Computed values

DFT-r2SCAN gives tetragonal Zr4RhAl in I422 an imaginary dielectric function ε2 (interband only) at 0.5 eV of 118, an imaginary dielectric function ε2 (interband only) at 0.75 eV of 87, an imaginary dielectric function ε2 (interband only) at 1 eV of 54, an imaginary dielectric function ε2 (interband only) at 1.25 eV of 41, an imaginary dielectric function ε2 (interband only) at 1.5 eV of 27 and an imaginary dielectric function ε2 (interband only) at 2 eV of 17.
DFT-r2SCAN predicts that orthorhombic MgPtP in Pmc21 has an imaginary dielectric function ε2 (interband only) at 3 eV of 13 and an imaginary dielectric function ε2 (interband only) at 5 eV of 8.2.
DFT-r2SCAN gives monoclinic BiGaHfO5 in C2/c a calculated lowest direct bandgap including spin-orbit interaction of 2.08 eV.
DFT-r2SCAN predicts that inverse Heusler Fe2RuSi has an average Fe Bader charge of 0.29 e, an average Ru Bader charge of -0.84 e and an average Si Bader charge of 0.26 e.